Computed values

rVV10 predicts that a 2D sheet of LiCrBr4 in P2/m, monoclinic (3-layer) has a me* of 1.04 m0.

DFT-HSE06 predicts that TaMoRh8 in Cmmm, orthorhombic has an E_f of -0.2 eV atom⁻¹.

r2SCAN+SOC gives As substituting for Te (next to 2 Pb and 4 Sn) in PbSn3Te4 in Cmmm (1 in 16) (remark: doubtful: it includes the strain energy of another functional's geometry) a ΔE_sub of 0.8 eV.

DFT-PBEsol gives the (010) surface of Pd5Ag in Cmmm, orthorhombic (11.7 Å thick film) a specific surface energy of 1.9 J/m².

DFT-r2SCAN predicts that Cl substituting for S in Mg4SSe3 in Pmn21 (1 in 4) has a lattice constant a of 8.400 Å, a cell length b of 7.272 Å, a length of lattice vector c of 6.783 Å, a ⟨dNN⟩ (dopant site, 4-fold coordination) of 2.649 Å and a change in cell volume per atom of 2.176 %.

BEEF-vdW gives the (101) surface of Ir4CoAl5 in P4/mmm, tetragonal (11.6 Å thick film) a density of states N(E) averaged over approximately EF ± 0.2 eV of 0.375 states/eV per atom.

DFT-r2SCAN gives an As dopant on a Si site (As_Si) in Sr3VSi2O8 in P-3m1, trigonal (substituted fraction x = 1/6) a calculated largest energy gap near the Fermi level of 1.805 eV and a calculated occupied-unoccupied gap of 0.216 eV.

DFT (LDA) gives a Ta dopant on a Zn site (Ta_Zn) in cubic zinc sulfide (substituted fraction x = 1/27) (remark: doubtful: the moment doesn't fit the electron count, so bands are partly filled on this k-mesh) a net spin magnetisation per cell of 1.252 Bohr magnetons and a largest local spin magnetic moment μ_spin of 0.701 Bohr magnetons.

DFT-HSE06 gives MgZrAl in P-62m, hexagonal (remark: doubtful: it includes the strain energy of another functional's geometry) an E_f of -0.3 eV atom⁻¹.

SG4 predicts that AuBiOS in Cmme, orthorhombic has a calculated E_gap of 0.0 eV.

DFT-r2SCAN predicts that the (11-20) surface of BaV2CoO8 in P-3 (7.7 Å film) has an E_vac − E_VBM of 6.8 eV.

SOGGA gives the (110) surface of La3NPBi in P21/m, monoclinic (7.7 Å thick film) an E_vac − E_VBM of 3.5 eV.

PET-OMat-S+D3(BJ) (machine-learned potential) gives a Cu dopant on a Mg site (Cu_Mg) in magnesium hexafluorotitanate in Fm-3m, cubic (substituted fraction x = 1/8) a ΔE_sub of 6.9 eV.

DFT-r2SCAN predicts that a Si dopant on a Sb site (Si_Sb) (site 2 of 3) in Y6Sb5Se in C2/m, monoclinic (substituted fraction x = 1/15) has a density of states N(E) averaged over approximately EF ± 0.4 eV of 0.173 states/eV per atom.

DFT-PBEsol predicts that Pt substituting for Ag in Ba5Ag in P4/mmm (1 in 4) has a density of states N(E) averaged over approximately EF ± 0.4 eV of 1.345 states/eV per atom.

DFT (LDA) predicts that neutral Al on the Mg site (Al_Mg) in Mg3Al2Se6 in R3, rhombohedral (33-site supercell) (remark: doubtful: the moment doesn't fit the electron count, so bands are partly filled on this k-mesh) has a net spin magnetisation per cell of 0.778 Bohr magnetons and a largest local spin magnetic moment μ_spin of 0.304 Bohr magnetons.